Task: estimate the rev-vdW-DF2 result for Nb3SeS (space group Cmcm).
Answer: volume 18.6 Å³ per atom